Computed values

Formula; Symmetry; System; Theory; Small-strain constrained modulus [GPa]
germanium(II) telluride; #160; polar rhombohedral structure, in uniaxial strain normal to (0001), lateral lattice held; DFT-r2SCAN; 30
BAs; F-43m; in uniaxial strain normal to (111), lateral lattice held; DFT-r2SCAN; 348